DFT results

compound, space group, case, theory, remark, result
GaAs, -, "complex formed by O on the As site and O on the As site, charge +2, C2v symmetry, local vibrational mode: the highest of 6, shared by the defect's O and O", r2SCAN meta-GGA, -, "ω_harm 445 cm^-1; harmonic vibrational frequency (64-site supercell, single k-point) 444 cm^-1; vibrational frequency in the harmonic approximation with both oxygen atoms of the defect as oxygen-18 rather than oxygen-16 422 cm^-1"
cluster of 6 Mn atoms on the clean W termination of WC(0001), -, most stable 3D or vertical isomer, r2SCAN+rVV10, "the heaped form may be barely stable, or a saddle", "shortest Mn-Mn distance in the cluster 2.42 Å; shortest bond length to surface W 2.65 Å; Q_Bader of the cluster 0.73 e; cluster net spin magnetic moment from Hirshfeld analysis 16.4 μ_B; metal–support adhesion energy of the whole cluster, with the free cluster held in its adsorbed shape (positive if bound) 12.86 eV"
Ta4 cluster adsorbed on clean ZrN(100), -, energetically preferred flat adsorption geometry, r2SCAN+rVV10, -, "shortest Ta-Ta distance in the cluster 2.64 Å; shortest bond length to surface N 2.04 Å; Q_Bader of the cluster 0.11 e; cluster net spin magnetic moment from Hirshfeld analysis 2.4 μ_B; metal–support adhesion energy of the whole cluster, with the free cluster held in its adsorbed shape (positive if bound) 13.79 eV"
unsupported (10-10) slab of corundum-type α-Ga2O3 (space group R-3c) containing 10 cation layers, -, "clean slab, indexed to a 5.0 × 5.0 × 13.4 Å bulk cell", LDA on r2SCAN+rVV10 geometries, not checked against measurements, "specific surface energy (mean of both faces) 1.86 J/m²; formation energy relative to bulk β (C2/m) 383.3 meV per cation; polymorph energy difference, parent bulk minus β (C2/m) -6.1 meV per cation; abs. face-to-face vacuum-level offset 0.00 eV"
"indium zinc oxide (amorphous, 5 In per 1 Zn)", -, "Zn atom (bonded to 4 O; 3.35 Å from the defect) at an O vacancy (charge 0; the missing O was bonded to 3 In and 1 Zn; nearest metals In at 2.0 Å, In at 2.2 Å, In at 2.5 Å, Zn at 3.3 Å and In at 3.5 Å)", r2SCAN meta-GGA, such values missed their lab check; a learned potential made the glass; it may ionize in a larger cell, ⁶⁷Zn C_Q 35.9 MHz; asymmetry ηQ of the quadrupole coupling tensor 0.42
an extra O atom in amorphous Pd80Si20, -, "in one cell, at the most stable site, with nearby atoms Si 1.65, Pd 2.22, Pd 2.23, Pd 2.33 Å away, without zero-point energy", PBEsol on rescaled r2SCAN geometries, not checked against measurements; a learned potential made the glass, "solution energy Es per dissolved atom at the energetically preferred site, from O2 gas (spin S = 1) -0.66 eV"
a-InGaZnO (In:Ga:Zn = 1:3:2), -, "O atom (bonded to 1 In and 2 Zn; 3.46 Å from the defect) at interstitial H (charge -1; as a hydroxyl; nearest metals Zn at 2.6 Å, Zn at 2.7 Å, Ga at 2.7 Å, In at 2.8 Å and Ga at 2.9 Å)", r2SCAN meta-GGA, "not checked against measurements; a learned potential made the glass; metals trap two of the electrons, and in HSE06 such forms are almost never as stable as charge +1; without the cell's charged background, about 0.2 eV higher per unit of positive charge; with the core hole its sign may differ", "initial-state contribution to the O 1s binding energy shift from the average over O atoms in the defect-free film -0.49 eV; O 1s binding energy shift without final-state effects, relative to the same atom in the absence of the defect 0.15 eV"
Si, -, "complex formed by a substitutional Sn impurity and a C interstitial, N↑ − N↓ equivalent to 0 μB at q = 0 and 1 μB at q = -1", DD-r2SCAN, -, "ΔQ (0/-1) 1.33 amu^½ Å; max. atomic displacement, 0/-1 0.10 Å"
surface reaction IrF6(ads) → IrF5(ads) + F(ads) on Al/Ir-terminated IrAl(110) initially covered with 7.8 H adatoms per nm², -, A = 1.02 nm², r2SCAN+rVV10//rev-vdW-DF2, "the same calculation in rev-vdW-DF2 missed its lab check on clean surfaces' barriers; the layer rearranges into a higher form than its reference, and a lower one may exist", "Ea,app (from the gas-phase reactant) -4.52 eV"
a-InGaZnO (In:Ga:Zn = 5:1:3), -, "O atom (bonded to 2 In and 1 Ga; 3.44 Å from the defect) at an O vacancy (charge 0; the missing O was bonded to 2 In, 1 Ga and 1 Zn; nearest metals In at 1.7 Å, In at 1.9 Å, Zn at 2.6 Å, Ga at 3.2 Å and Ga at 3.3 Å)", r2SCAN meta-GGA, such values missed their lab check; a learned potential made the glass, NQCC C_Q for ¹⁷O 4.78 MHz; asymmetry ηQ of the quadrupole coupling tensor 0.42
ordered Ga0.125Al0.875N, Cm, "Pd on the Ga site, atomically ordered alloy", DD-RSH-CAM, -, emission linewidth at 300 K for electron capture by the 0 charge state 0.55 eV
W(110)/m-HfO2(010)/W(110) stack with 5.6 extra O atoms per nm², -, O atom (bonded to 1 Hf at 2.06 Å and 3 W at 2.08 to 2.19 Å; 2.9 Å from the defect's centre; 1.3 Å outside the electrode's outer plane) at C on O's site (1.5 Å outside the electrode's outer plane) in a stack, r2SCAN ΔSCF, atoms' shifts narrowly missed their lab check; one small model of the interface; the oxide's binding energies are probably too high, "O 1s XPS peak position in binding energy (EF = 0, calibrated to one measured peak) 531.48 eV"